Calculated properties

- O-adsorbed Ru(0001) (θ = 4.0 O/nm², initially adsorbate-free surface), removal of one surface atom as Ru(g), 0.76 nm² supercell: r2SCAN+rVV10 (remark: not checked against measurements; an upper bound) energy cost of removal at the easiest site found, with any ligands abstracted from the surface 8.79 eV
- Si(111), with one H on each top Si atom, etch step Cl(g) → Cl (on the site's own Si), with the surface's Si-Si (the named bond) parted (the first reaction of Cl• near the Si-Si back bond of (*Si)2SiCl2; once the site has reacted with 1 HCl), 1.15 nm² cell: rev-vdW-DF2//r2SCAN+rVV10 (remark: not checked against measurements; the path was followed in a higher electronic state; without the halogen atom's spin-orbit coupling) reaction energy from the separated reactants to the product -1.76 eV
- aqueous [Pt(C6H5N3)(OH)(H2O)2]⁺, square planar, singlet, ligand bound by 1 ring N, protonated at ring N; ligand, in any protonation state: benzotriazole: B3LYP-D4/C-PCM with no outer waters length of the O–H bond to the most positive H atom 0.974 angstrom, zero-point energy (ZPE) 454.8 kJ mol⁻¹, coordination number of platinum 4
- α-Al$_2$O$_3$, copper at the aluminum position ($\mathrm{Cu_{Al}}$), charge 0, spin 1, about C3 symmetry, nucleus: Cu with 6 O at 1.93 to 2.00 Å, part of the defect and with the most spin: r2SCAN on HSE06 geometries Voronoi spin population of the atom 1.017 electrons
- Ru2Si (space group Pnma): rev-vdW-DF2 volume 13.1 Å³/atom
- TaN (22$\bar{4}$3) twin boundary (WC type): LDA + Landauer transport (remark: the same calculation in r2SCAN missed its lab check on pure metals' clean boundaries; sensitive to the cell, as the crystal has few channels; its magnetic state is unsure) specific resistance of the spin-up channel 121 fΩ m², AR_↓ 121 fΩ m²
- ZrAu$_3$ (space group Pmmn, no. 59), orientation average, monocrystalline, completely diffuse surface scattering, lattice constant a < b: r2SCAN + a Boltzmann size-effect model (remark: not checked against measurements; its bulk resistivity comes from a calculation that missed its lab check) electrical resistivity at T = 295 K for a square cross-section interconnect line with 5 nm width 62.8 micro-ohm cm, electrical resistivity at T = 295 K for a square cross-section interconnect line with 10 nm width 46.6 micro-ohm cm, electrical resistivity at T = 295 K for a square cross-section interconnect line with 20 nm width 38.7 micro-ohm cm, electrical resistivity at T = 295 K for a square cross-section interconnect line with 50 nm width 34.3 micro-ohm cm
- gas-phase dissociative electron attachment e⁻ + GeH2(NMe3) → GeH2⁻ + NMe3: ωB97M-V//ωB97X-D3(BJ) (remark: not checked against measurements) minimum energy thermochemically required for the reaction at 0 K 0.14 eV
- the gas-phase reaction BiH2(NEtMe) → BiH + HNEtMe: ωB97M(2)//PBE0-D3(BJ) (remark: not checked against measurements; the products need a change of spin) single-step barrier height in enthalpy at 298 K 133.3 kJ mol⁻¹
- a-In-Zn-O (cation ratio In:Zn = 1:1), O atom (neighbours Zn at 1.85 Å (which has 3 O), In at 2.09 Å (5 O), Zn at 2.10 Å (4 O), Zn at 2.22 Å (4 O); 2.76 Å from the defect) at an O vacancy (charge 0; the missing O was bonded to 2 In and 3 Zn; nearest metals Zn at 1.7 Å, In at 2.0 Å, Zn at 2.2 Å, Zn at 2.6 Å and In at 2.6 Å): HSE06 ΔSCF on r2SCAN geometries (remark: not checked against measurements; a learned potential made the glass) XPS chemical shift ΔE$_b$ of the O 1s level relative to its mean in the defect-free film 0.70 eV
- O vacancy near the interface of monoclinic HfO$_2$(001) on amorphous SiO$_2$, 5.9 Å into the monoclinic HfO2 from interface 1, total charge 0, reaction: among the atoms of the O vacancy + H2, a step that breaks Hf-H, Hf-H and Hf-H and forms Hf-H and Hf-H: RPBE (remark: one path at one site in one model; not checked against measurements) initial-state energy on the reaction path, measured from the bare neutral site and isolated H$_2$ -0.46 eV, E$_{FS}$ relative to neutral site + H$_2$(g) -0.41 eV
- reduced-density amorphous InGaZnO$_4$ (ρ = 4.75 g cm⁻³), O atom (bonded to 2 In, 1 Ga and 1 Zn; 3.37 Å from the defect) at an O vacancy holding one H (charge +1; as H on metal; the missing O was bonded to 2 In and 1 Ga; nearest metals Ga at 1.9 Å, In at 2.4 Å, In at 2.9 Å, Zn at 3.3 Å and Zn at 4.0 Å): LAK on r2SCAN geometries (remark: such values missed their lab check; a learned potential made the glass; the sign means little, as η is near 1) electric quadrupole coupling constant C_Q of the O-17 nucleus 0.70 MHz
- a-Ga-Zn-O (cation ratio Ga:Zn = 5:1), O atom (bonded to 3 Ga at 1.84 to 1.88 Å) (the lower in coupling of 2 such), pristine structure from quench run 1: r2SCAN with semicore states (remark: such values missed their lab check; a learned potential made the glass) electric quadrupole coupling constant C_Q of the O-17 nucleus 5.46 MHz
- β-Si$_3$N$_4$ (0001) surface with NH$_2$ and NH densities of 6.0 and 6.0 nm⁻², respectively, reaction N-H* + N-SiH2Cl* → (N)2SiH2* + HCl (later ligand exchange; following N-H* + SiH2Cl2 → N-SiH2Cl* + HCl; the grafted Si is bonded to one NH of the surface), 1.50 nm² supercell: ωB97M-V//r2SCAN+rVV10 with a CCSD(T) cluster correction (remark: r2SCAN+rVV10 missed its lab check on barriers; may be largely strain) barrier height 1.82 eV
- zinc blende SiC, hafnium at the carbon position ($\mathrm{Hf_{C}}$), defect charge +2, off-center Hf resembling an interstitial next to a vacancy, scattering by free carriers excluded, 1e20 defects per cm³, at 300 K within the RTA: r2SCAN + T-matrix and Boltzmann transport (remark: this method missed its lab check on dopants that give free carriers; the defect's scattering is probably a little low; may not be converged in the phonon mesh) phonon frequency at 50% cumulative lattice thermal conductivity 1.7 THz, phonon MFP Λ at κ$_{cum}$/κ$_L$ = 50% 2100 nm
- (2×2)-O_fcc/Ir(111) at θ_O = 0.25, surface Ir atom (bonded to H and 9 Ir; 1.2 Å below the adsorbate-free surface's top heavy atom) beside intact adsorbed SiMe4, surface concentration Γ = 0.98 nm⁻²: RPBE ΔSCF on r2SCAN+rVV10 geometries (remark: its lab check passed, but had no case like this) Fermi-referenced Ir 4f7/2 XPS binding energy calibrated to a single measured peak 60.32 eV, Ir 4f7/2 CLS relative to the substrate component -0.49 eV
- θ-CuAl$_2$, molybdenum at the copper position ($\mathrm{Mo_{Cu}}$): DFT-r2SCAN (remark: not checked against measurements) P$_{min}$, lowest principal value of the elastic dipole tensor P$_{ij}$ (P > 0 for expansion) 6.3 eV, intermediate eigenvalue of the elastic dipole tensor (positive for lattice expansion) 7.1 eV, elastic dipole tensor, max. principal value (> 0 for expansion) 7.1 eV
- fragmentation of gaseous SnH(OH)2⁺ to Sn(OH)2⁺ and a neutral H atom: ωB97M-V//ωB97X-D3(BJ) (remark: not checked against measurements) dissociation energy D_0 2.74 eV
- gaseous Te(iPr)F⁻, doublet, anion of: fluoro(isopropyl)tellurium: ωB97X-D3(BJ) ZPVE 2.574 eV
- wurtzite Al$_{0.67}$Sc$_{0.33}$N co-doped with Ti on 4.17% of cation sites and C on 4.17% of anion sites, σ = 0, Al$_{30}$Sc$_{16}$Ti$_2$C$_2$N$_{46}$ SQS (one configuration), homogeneous P reversal, wurtzite → h-BN-like → inverted wurtzite: DFT (LDA) (remark: the same calculation in r2SCAN+rVV10 missed its lab check; real films switch at far lower fields) E$_c$ (intrinsic, max. path slope, forward) 7.0 MV/cm, intrinsic switching field from the maximum slope of the energy path, backward 5.6 MV/cm
- the gas-phase reaction Te(OMe)2 + NH3 → Te(NH2)(OMe) + MeOH: CCSD(T)//PBE0-D3(BJ) (remark: not checked against measurements) reaction enthalpy at 298 K 6.7 kJ mol⁻¹
- Si$_{32}$P$_4$O$_{74}$ model of phosphosilicate glass with one phosphorus atom per eight silicon atoms, reaction Si-O + HCl → Si-Cl + H-O of one molecule with one Si-O bond, one bond selected for low E$_{product}$, r = 1.63 Å, θ(Si–O–Si) = 137°, nearest neighbors of attacked Si: 4 O, of leaving O: 2 Si: r2SCAN+rVV10 (remark: the glass is a bond-switching model; the starting state may be no true minimum) ZPVE contribution to the reactant-complex energy (w.r.t. the infinitely separated molecule and glass) 0.03 eV
- amorphous indium gallium zinc oxide with an atomic ratio of In:Ga:Zn = 1:3:6, O atom (bonded to 2 In and 1 Zn; 3.19 Å from the defect) at an O vacancy holding one H (charge +1; as H on metal; the missing O was bonded to 1 Ga and 3 Zn; nearest metals Ga at 1.7 Å, Zn at 2.1 Å, Zn at 2.4 Å, Zn at 2.8 Å and Zn at 3.3 Å): DFT-r2SCAN (remark: not checked against measurements; a learned potential made the glass; without the cell's charged background, about 0.2 eV higher per unit of positive charge; with the core hole its sign may differ) O 1s BE shift (initial state only) vs. mean O BE of the defect-free film 0.04 eV, O 1s binding energy shift in the initial-state approximation, relative to the same atom without the defect 0.25 eV
- SH on Se's site in free-standing monolayer 2H-WSe2: DFT-HSE06 (remark: not checked against measurements) formation energy when neutral (from α-S, H2 gas and solid Se) 1.10 eV